formula, system, theory, remark, result
"methylated amorphous SiO2 (a model of SiOCH), with 2.8 Si-CH3 and 1.4 OH per nm²", "reaction O-H* + Si3H8 → O-SiH2(SiH3)* + SiH4, 1.45 nm² cell, gas at 10 Pa", transition-state theory on optB88-vdW//r²SCAN+rVV10, r2SCAN+rVV10 missed its lab check on sticking probabilities; one patch of a glass that a learned potential made; the slab may have a lower form; with estimated vibrations, "log10 of the net turnover frequency in s⁻¹ at 150 °C, neglecting competing reactions -13.6; log10 of the net turnover frequency in s⁻¹ at 250 °C, neglecting competing reactions -11.1; log10 of the net turnover frequency in s⁻¹ at 350 °C, neglecting competing reactions -9.4; log10 of the net turnover frequency in s⁻¹ at 450 °C, neglecting competing reactions -8.2"
hexagonal gallium(III) nitride, "gallium–nitrogen divacancy, spin magnetic moments of 0 and 1 μB in charge states 0 and -1, respectively", DFT-HSE06, -, mass-weighted lattice relaxation ΔQ between the 0 and -1 charge states 8.18 amu^½ Å; maximum ionic displacement between the 0 and -1 charge states 0.56 Å
CHCHCH adsorbed on Ni(111), -, rev-vdW-DF2, -, net Bader charge of the adsorbate -0.66 e; adsorption-induced work function change at a coverage of one adsorbate per 0.85 nm² -0.60 eV; highest harmonic vibrational frequency of the adsorbate 2982 cm-1
pristine NiSi(010) in the Pnma setting with b as the smallest lattice parameter, "surface Si atom (bonded to 4 Ni and Si, and to Pt of the adsorbate; 0.2 Å above the adsorbate-free surface's top heavy atom) beside intact adsorbed Pt(MeCp)Me3, areal coverage of 0.89 per square nanometer", r²SCAN ΔSCF on r²SCAN+rVV10 geometries, "its lab check passed, but had no case like this; the thin slab distorts; the surface is metastable, as it has a lower form; partly dissociated, with a bond stretched by over 18%; at best metastable, as a reacted form is lower", "Si 2p3/2 binding energy (referenced to the Fermi level, calibrated to one measured line) 98.82 eV; Si 2p3/2 relative binding energy (substrate line set to zero) -0.75 eV; initial-state component of the Si 2p3/2 binding energy shift with respect to the substrate line -0.66 eV; core-hole screening contribution to the Si 2p3/2 BE shift relative to the substrate signal -0.09 eV"
gas-phase dissociative ionization e⁻ + GeHEt2 → GeHEt⁺ + C2H5 + 2 e⁻, -, B2GP-PLYP-D3(BJ)//ωB97X-D3(BJ), not checked against measurements, thermochemical threshold at 0 K 10.09 eV
amorphous HfO2 surface with an OH density of 6.7 nm⁻², "reaction O-H* + HfCp(OMe)3 → O-Hf(C5H5)(OMe)2* + MeOH (HfCp(OMe)3 = (cyclopentadienyl)trimethoxohafnium) at a full inhibitor layer of bis(dimethylamino)dimethylsilane (bound by SiMe2(NMe2)2 + H* → SiC4H12N* + C2H7N; 1.7 per nm²), 1.19 nm² supercell, gas pressure 10 Pa", transition-state theory on optB88-vdW//r²SCAN+rVV10, "not checked against measurements; from a constrained structure, not a true saddle; includes a rearrangement of the surface; one patch of a glass that a learned potential made; the top may be a constrained point on the way into the layer; with estimated vibrations", log10(k/s⁻¹) from the adsorbed state at 250 °C -0.9
melt-quenched amorphous InGaZnO4 (quench rate 270 K/ps), "Ga atom (bonded to 5 O; 3.56 Å from the defect) at an O vacancy holding one H (charge +1; as H on metal; the missing O was bonded to 2 In and 2 Zn; nearest metals Zn at 1.7 Å, Zn at 2.0 Å, In at 2.1 Å, In at 3.0 Å and In at 3.5 Å)", DFT-r2SCAN, "not checked against measurements; a learned potential made the glass; without the cell's charged background, about 0.2 eV higher per unit of positive charge; with the core hole its sign may differ", "Ga 1s binding energy shift without final-state effects, relative to the Ga average in the defect-free film -0.03 eV; initial-state ΔBE(Ga 1s) vs. the same atom without the defect 0.24 eV"
gaseous benzenethiol (PhSH), "S atom (bonded to H and C), free molecule", RPBE ΔSCF on r²SCAN+rVV10 geometries, -, "S 2p3/2 core ionization energy (vacuum-level reference, calibrated using one measured peak) 169.35 eV; S 2p3/2 core-level shift with respect to S bound to 2 H atoms in gaseous H2S -0.85 eV"
2×1-reconstructed Si(100) with both atoms of each dimer terminated by one H apiece, "reaction Hf(MeCp)2Me2 → Hf(MeCp)2Me* + Me* (opening one of the surface's Si-Si bonds; Hf(MeCp)2Me2 = dimethylbis(methylcyclopentadienyl)hafnium), cell footprint 1.18 nm²", r²SCAN+rVV10, a structure isn't fully relaxed, "r(Hf–Si) for the bond formed, product structure 2.94 Å; r(C–Si) for the bond formed, product structure 1.88 Å"
"slab model of the tetragonal Hf0.5Zr0.5O2 (110) surface (P42/nmc, free-standing, 6 cation layers)", "3.6 x 3.6 x 5.2 Å reference cell for hkl, interleaved Hf and Zr planes, top and bottom surfaces each with 2 H2O adsorbed per 26 Å² cell", one-shot HSE06 on r²SCAN+rVV10 orbitals and geometries, not checked against measurements; it may have no barrier to the lower form; only metastable, excess energy over the bulk monoclinic (P21/c) polymorph and free H2O molecules at 0 K 91.8 meV per cation
aqueous [RuO2F(OH)(H2O)], "trigonal bipyramidal, triplet", B3LYP-D4/C-PCM with no outer waters, -, largest harmonic wavenumber 3769 cm-1
Zr solute at the Σ13 (320)/[001] symmetrical tilt grain boundary of fcc Cu, 1 solute atom per 0.69 nm², DFT-r2SCAN, only its sign was checked against measurements, "Rice-Wang change in cleavage work per impurity atom (negative when embrittling), impurity at its minimum-energy site on either cleaved surface 0.83 eV; Δ(2γ_int), solute at its most stable site on either fracture surface 0.19 J m⁻²"
phosphosilicate glass with one P to eight Si (modelled as Si32P4O74), "reaction P-O + H2 → P-H + H-O of one molecule with one P-O bond, at one 1.55 Å bond picked as typical, with the attacked P bonded to 4 O, and the leaving O to 1 P and 1 Si at an angle of 145° to the bond", r²SCAN on r²SCAN+rVV10 geometries, the same calculation in r2SCAN+rVV10 missed its lab check on reaction energies; the glass is a bond-switching model, reaction energy relative to the gas-phase molecule and the pristine glass (negative = exothermic) 0.52 eV
CH3CH(CH3)CH2C(CH3)CH3(a) → CH3CH(CH3)CHC(CH3)CH3(a) + H(a) on the Ru(10-15) facet, -, harmonic transition-state theory on r²SCAN+rVV10//rev-vdW-DF2, the same calculation in rev-vdW-DF2 missed its lab check on barriers, "log10(kf/s⁻¹) at 200 °C 12.9; log10(kf/s⁻¹) at 300 °C 13.1; log10(kf/s⁻¹) at 400 °C 13.1; log₁₀(k_−1/s⁻¹), reverse step, per site with θ = 1 for each reacting adsorbate, T = 300 °C 5.6"
monoclinic P21/c ZrO2 with 12.5% cation-site Fe doping and 3.12% of O sites vacant for charge compensation, "zero external stress, random alloy modelled by one Zr28Fe4O62 SQS", r²SCAN+rVV10, -, mean Bader charge on Fe atoms 1.86 e; mean Bader charge on Zr atoms 2.67 e; mean Bader charge on O atoms -1.33 e
CH3C(C)CCH2(a) → CH3CC(a) + CH2C(a) on the (110) face of CsCl-prototype RuSi terminated by both Ru and Si, -, RPBE//rev-vdW-DF2, not checked against measurements, reaction energy for separately adsorbed reactants and products 0.43 eV
amorphous oxide of Ga and Zn in the atomic ratio 5:1, "Ga atom (bonded to 4 O; 3.29 Å from the defect) at an O vacancy holding two H (charge 0; as two H on metals; the missing O was bonded to 3 Ga; nearest metals Ga at 1.6 Å, Ga at 2.0 Å, Ga at 2.1 Å, Ga at 3.5 Å and Ga at 3.5 Å)", LAK on r²SCAN geometries, such values missed their lab check; a learned potential made the glass, ⁷¹Ga NMR quadrupolar coupling parameter C_Q 23.5 MHz
w-aluminum nitride, "substitutional platinum on the aluminum site, neutral defect with 3 unpaired electrons, concentration 1 × 10²⁰ cm⁻³", r²SCAN + T-matrix and Boltzmann transport, this method missed its lab check; leaves out scattering by the defect's spin or reorientation, ⟨τph-def⁻¹⟩ at 2 THz (mass difference only) 8.6 ns⁻¹; ⟨τph-def⁻¹⟩ at 3 THz (mass difference only) 170 ns⁻¹; ⟨τph-def⁻¹⟩ at 4 THz (mass difference only) 520 ns⁻¹; ⟨τph-def⁻¹⟩ at 6 THz (mass difference only) 85 ns⁻¹; ⟨τph-def⁻¹⟩ at 8 THz (mass difference only) 56 ns⁻¹; ⟨τph-def⁻¹⟩ at 12 THz (mass difference only) 76 ns⁻¹
adlayer of TiCp on Si-terminated C49-TiSi2(021) (axes a < c < b), 1.36 nm² of surface per periodic cell, RPBE//rev-vdW-DF2, not checked against measurements, "average formation energy per adsorbate at a coverage of 0.7 nm⁻², relative to bulk Ti and gas-phase CH4 and H2 4.14 eV; average formation energy per adsorbate at a coverage of 1.5 nm⁻², relative to bulk Ti and gas-phase CH4 and H2 4.19 eV; average formation energy per adsorbate at a coverage of 2.2 nm⁻², relative to bulk Ti and gas-phase CH4 and H2 4.48 eV; average formation energy per adsorbate at a coverage of 2.9 nm⁻², relative to bulk Ti and gas-phase CH4 and H2 4.70 eV"
the gas-phase dissociation InMePh⁻ → InMe⁻ + Ph, -, ωB97M-V//ωB97X-D3(BJ), not checked against measurements, D(0 K) 3.00 eV
Mg_In with added H near the a-Al2O3/a-In3GaZn2O8 interface, "a-In3GaZn2O8 side of interface 1, d = 2.4 Å", DFT-HSE06, one site in one model; includes a wider rearrangement of the stack; not checked against measurements, "detachment energy of hydrogen as a free atom, with the charge state staying at +1 3.60 eV; Eb(H) at EF = EV of a-In3GaZn2O8 (vs. free H atom, Eb > 0 means bound) 5.45 eV; Eb(H) at EF = midgap of a-In3GaZn2O8 (vs. free H atom, Eb > 0 means bound) 4.43 eV"
subsurface nitrogen occupying an interstitial position in W(110), "1.8 N nm⁻², minimum-energy subsurface site no deeper than 2.15 Å", BEEF-vdW on rescaled rev-vdW-DF2 geometries, the same calculation in rev-vdW-DF2 missed its lab check on pure metals, "E_abs = E(host + N) − E(host) − [E(NH3, gas) − 3/2 E(H2, gas)] 1.67 eV; energy relative to the adsorbed state N* 2.68 eV"
BH3 adsorbed on the Rh (211) facet, -, optB88-vdW//rev-vdW-DF2, the same calculation in rev-vdW-DF2 missed its lab check, adsorption energy ΔE_ads (exothermic negative) -2.51 eV
"Ne–Mn pair (neutral atoms, isolated)", "lowest electronic state found, relative to the separated-atom limit", scalar-relativistic LDA, not checked against measurements, interaction energy ΔE_int at 0.125 Å 12083.4 eV; interaction energy ΔE_int at 0.15 Å 8740.7 eV; interaction energy ΔE_int at 0.2 Å 4971.0 eV; interaction energy ΔE_int at 0.25 Å 3097.2 eV; interaction energy ΔE_int at 0.3 Å 2079.7 eV; interaction energy ΔE_int at 0.35 Å 1462.1 eV